Compound, System, Theory, Remark, Surface-normal component of the infrared intensity per cell [km/mol]
"hydroxylated α-cristobalite SiO2(101) (single silanols, 4.9 OH/nm²)", "band of the Si-O stretch of OH bonded to Si (mixed with the motion of the slab's own bonds; the lower in wavenumber of 2 such; 2 modes per cell) at the reacting site after the step O-H* + SiMe2(NMe2)2 → O-SiMe2(NMe2)* + HNMe2, slab model with a cell area of 1.6 nm²", r2SCAN+rVV10, not checked against measurements; the product may have lower forms, 130